With PBEsol+SOC, we obtain for ScTe2 in Immm a resistivity at 300 K with current parallel to a of 84 μΩ·cm, a b-axis resistivity at 300 K of 14 μΩ·cm and a ρc(300 K) of 260 μΩ·cm. Calculations on orthorhombic Al3NiY in Pnma, no. 62 with r²SCAN yield a resistivity at 300 K with current parallel to a of 36 μΩ·cm, a b-axis resistivity at 300 K of 12 μΩ·cm and a ρc(300 K) of 50 μΩ·cm. With r²SCAN, we obtain for hexagonal Rh2Th in P63/mmc, no. 194 a resistivity at 300 K with current parallel to a of 43 μΩ·cm and a ρc(300 K) of 74 μΩ·cm. Calculations on TiP2 in Pnma with r²SCAN yield a resistivity at 300 K with current parallel to a of 42 μΩ·cm, a b-axis resistivity at 300 K of 36 μΩ·cm and a ρc(300 K) of 86 μΩ·cm. With r²SCAN, we obtain for tetragonal InRh2La2 in P4/mbm, no. 127 a resistivity at 300 K with current parallel to a of 170 μΩ·cm and a ρc(300 K) of 93 μΩ·cm. With r²SCAN, we obtain for orthorhombic GaZr4C2 in Cmcm, no. 63 a resistivity at 300 K with current parallel to a of 24 μΩ·cm, a b-axis resistivity at 300 K of 44 μΩ·cm and a ρc(300 K) of 66 μΩ·cm. Calculations on orthorhombic AlSr2Si3 in Imm2, no. 44 with r²SCAN yield a resistivity at 300 K with current parallel to a of 25 μΩ·cm, a b-axis resistivity at 300 K of 46 μΩ·cm and a ρc(300 K) of 56 μΩ·cm. With r²SCAN, we obtain for orthorhombic Ga7Ni2Y3 in Cmmm, no. 65 a resistivity at 300 K with current parallel to a of 24 μΩ·cm, a b-axis resistivity at 300 K of 83 μΩ·cm and a ρc(300 K) of 25 μΩ·cm. Calculations on tetragonal Pd2ThGe2 in I4/mmm, no. 139 with PBEsol+SOC yield a resistivity at 300 K with current parallel to a of 33 μΩ·cm and a ρc(300 K) of 14 μΩ·cm. With r²SCAN, we obtain for tetragonal Al4Ta2Zr in I4/mmm, no. 139 a resistivity at 300 K with current parallel to a of 40 μΩ·cm and a ρc(300 K) of 33 μΩ·cm. Calculations on tetragonal CoNb4Si in P4/mcc, no. 124 with r²SCAN yield a resistivity at 300 K with current parallel to a of 120 μΩ·cm and a ρc(300 K) of 80 μΩ·cm. Calculations on orthorhombic Rh2Sb in Pnma, no. 62 with PBEsol+SOC yield a resistivity at 300 K with current parallel to a of 88 μΩ·cm, a b-axis resistivity at 300 K of 79 μΩ·cm and a ρc(300 K) of 50 μΩ·cm. Measurements on Nb2C (hcp, P63/mmc) find a resistivity of 65 μΩ cm (298 K). With r²SCAN, we obtain for Nb2C in P-3m1 a resistivity at 300 K with current parallel to a of 25 μΩ·cm and a ρc(300 K) of 21 μΩ·cm. Calculations on tetragonal ScB4 in P4/mbm, no. 127 with r²SCAN yield a resistivity at 300 K with current parallel to a of 46 μΩ·cm and a ρc(300 K) of 23 μΩ·cm. With PBEsol, we obtain for tetragonal Co4Sc5Si10 in P4/mbm, no. 127 a resistivity at 300 K with current parallel to a of 160 μΩ·cm and a ρc(300 K) of 34 μΩ·cm. With r²SCAN, we obtain for hexagonal NiMg2 a resistivity at 300 K with current parallel to a of 24 μΩ·cm and a ρc(300 K) of 14 μΩ·cm. With PBEsol, we obtain for tetragonal Pt6MnMg in P4/mmm, no. 123 a resistivity at 300 K with current parallel to a of 13 μΩ·cm and a ρc(300 K) of 16 μΩ·cm. Calculations on IrGe in Pnma with PBEsol+SOC yield a resistivity at 300 K with current parallel to a of 98 μΩ·cm, a b-axis resistivity at 300 K of 25 μΩ·cm and a ρc(300 K) of 56 μΩ·cm. Calculations on tetragonal SnAu2Tm2 in P42/mnm, no. 136 with r²SCAN yield a resistivity at 300 K with current parallel to a of 47 μΩ·cm and a ρc(300 K) of 30 μΩ·cm. Calculations on hexagonal Zr5CSb3 in P63/mcm, no. 193 with r²SCAN yield a resistivity at 300 K with current parallel to a of 240 μΩ·cm and a ρc(300 K) of 95 μΩ·cm. Calculations on orthorhombic barium monogermanide in Cmcm, no. 63 with r²SCAN yield a resistivity at 300 K with current parallel to a of 70 μΩ·cm, a b-axis resistivity at 300 K of 340 μΩ·cm and a ρc(300 K) of 35 μΩ·cm. In the lab, GaMnNi2 (phase not stated) shows a resistivity of 70 μΩ cm (single crystal, commercial magnetic shape memory alloy, nominal composition) and a resistivity of 80 μΩ cm (magnetic shape memory material, martensitic state). With PBEsol, we obtain for tetragonal GaMnNi2 in I4/mmm, no. 139 a resistivity at 300 K with current parallel to a of 8.2 μΩ·cm and a ρc(300 K) of 6.2 μΩ·cm. With r²SCAN, we obtain for orthorhombic InZr3N in Cmcm, no. 63 a resistivity at 300 K with current parallel to a of 17 μΩ·cm, a b-axis resistivity at 300 K of 92 μΩ·cm and a ρc(300 K) of 49 μΩ·cm. With PBEsol, we obtain for tetragonal Ru2GdSi2 in I4/mmm, no. 139 a resistivity at 300 K with current parallel to a of 21 μΩ·cm and a ρc(300 K) of 11 μΩ·cm.